Computed values

Ag₂ZnSiSe₂Te₂ (C2, no. 5), -1% uniaxial strain along [100] by PBEsol => theoretical energy gap 0.3 eV